Computed values

compound  space group  case  method  remark  result
rutile germanium dioxide  P4<sub>2</sub>/mnm  As<sub>Ge</sub>-As<sub>Ge</sub> complex, charge +1, spin 1/2, about C2v symmetry, nucleus: Ge with 6 O at 1.86 to 1.91 Å, 3.44 Å from the atom with the most spin, mean of 2 alike  DD-PBE0 on HSE06 geometries  this charge is never the stable one; the isotropic part lacks core polarization  isotropic ⁷³Ge hyperfine coupling a -17.1 MHz; axial ⁷³Ge hyperfine coupling b (A∥ = a + 2b) -0.31 MHz
zinc-blende SiGe  F-43m  P on Ge's site next to interstitial O, an ordered alloy, charge -1, C2v symmetry  r2SCAN meta-GGA  -  mean distance from O to 2 Si neighbours (for the defect's O, 64-site cell, one k-point) 1.724 Å; mean distance from P to 2 Si neighbours (for the defect's P, 64-site cell, one k-point) 2.283 Å; net spin moment 0 μB
thermal ALD of Cu on Cu(111) from [Cu(Me-amd)]2, then AlH3(N(CH3)3)  -  doses: 10 Pa for 2 s then 100 Pa for 10 s, with 5 s purges, Me-amd: N,N'-dimethylacetamidinate  a mean-field microkinetic model on optB88-vdW//rev-vdW-DF2 (worse than guessing on published processes)  this model missed its lab check; the precursor already loosens a ligand as it lands; the model has no sink for the precursor's carbon, so any that stays limits growth; unlimited, CVD-like growth from an endless supply of gas, off the film's composition, with solid Cu3Al favoured; the co-reactant alone keeps depositing its own metal  net Cu growth per cycle (300 °C) 6000 atoms/nm²; net Cu growth per cycle (400 °C) 180000 atoms/nm²
zircon-type ZrSiO<sub>4</sub>  -  C<sub>Si</sub>  r2SCAN with HSE06 band edges  a further charge may be stable  highest stable charge 2 e; lowest stable charge 0.00 e